{"formula": "SrCu3S2O2", "sg": "Amm2", "xc": "PBEsol", "electronic density of states near the Fermi level (within about 0.4 eV) [states/eV per atom]": 0.322, "maximum zone-centre vibrational frequency of the computational cell [cm⁻¹]": 454.5}
{"formula": "hafnium cobalt nickel silicide HfCoNiSi3", "sg": "R3m", "xc": "r2SCAN-L", "volume [Å^3/atom]": 14.5}
{"formula": "intermetallic Sc2Co3Ir", "sg": "R-3m", "xc": "HSE06", "remark": "doubtful: a missing or small moment may come from starting with too little spin, or none", "volume [Å^3/atom]": 13.7}
{"formula": "Sr6SnSiNF", "sg": "F-43m", "xc": "SG4", "volume [Å^3/atom]": 26.9}
{"formula": "mercury zinc cadmium selenide Hg2ZnCd3Se6", "sg": "P1", "xc": "Stillinger-Weber (force field)", "volume [Å^3/atom]": 27.0}
{"formula": "In2Ga2S2TeSe", "sg": "Pm", "xc": "HSE06", "theoretical band-gap energy [eV]": 1.72}
{"formula": "InGaAl3Sb5", "sg": "Imm2", "xc": "PET-OMAD-S (machine-learned potential)", "Debye temperature (elastic) [K]": 248.1}
{"formula": "molybdenum gallium carbide Mo2Ga2C", "sg": "P6_3/mmc", "xc": "PBEsol", "electronic density of states near the Fermi level (within about 0.2 eV) [states/eV per atom]": 0.394, "VRH shear modulus G [GPa]": 92.24, "E_Hill [GPa]": 234.2, "C11 [GPa]": 270.4, "C12 [GPa]": 77.36, "C13 [GPa]": 122.8}
{"formula": "magnesium lead tin sulfide MgPb2SnS4", "sg": "C2/m", "xc": "PET-OMat-S (machine-learned potential)", "bulk modulus B [GPa]": 53}
{"formula": "intermetallic Nb5Mo", "sg": "P4/mmm", "xc": "r²SCAN", "volume [Å^3/atom]": 17.5}
{"formula": "Al6BSb7", "sg": "R3m", "xc": "r²SCAN", "formation enthalpy [eV per atom]": -0.10}
{"formula": "intermetallic Pt4Al", "sg": "I4/m", "xc": "EAM (force field)", "volume [Å^3/atom]": 15.0}